Crystal	Method	Electron effective mass [m_0]
marcasite-type iron diphosphide	PBE	1.24